{"compound": "H interstitial in amorphous In-Ga-Mg-O (In:Ga:Mg = 1:1:1)", "system": "averaged over sites", "method": "HSE06 hybrid DFT", "remark": "a learned potential made the glass; not checked against measurements; some of its traps are shallow in r2SCAN, and may ionise in a larger cell", "energy of a hydroxyl group with two neighbouring trapped electrons, referenced to the hydride (net charge -1) [eV]": -0.51}
{"compound": "(V_O + H) near the interface of β-Ga2O3(-201) with overlying amorphous SiO2", "system": "1.0 Å from interface 1 on the β-Ga2O3 side", "method": "r2SCAN meta-GGA", "remark": "one site in one model; not checked against measurements", "binding energy (positive if bound) relative to interstitial H 5.9 Å into the amorphous SiO2 (Fermi level at the CBM of β-Ga2O3) [eV]": 1.01}